First-principles data

r2SCAN+rVV10 predicts that ZnAg₂La₆(101̄0) [P3̄m1, trigonal] (14.1 Å film) has an E_surf of 0.93 J m-2. HSE06 gives SnAg₂BeS₄(100) [I4̄, tetragonal] (5.6 Å film) an avg. NN distance r_NN of 2.203 Å, a slab thickness between the outermost nuclei of 5.429 Å and a minimum distance between any two atoms of 1.997 Å. HSE06 predicts that rock salt yttrium antimonide(001) [Fm3̄m, cubic] (12.2 Å film) has a density of electronic states g(E) within roughly 0.2 eV on either side of the Fermi level of 0.063 states/eV per atom. MACE-MPA-0 (machine-learned potential) gives Sc4In4Te3Se5 [Cm] a K_0 of 29 GPa.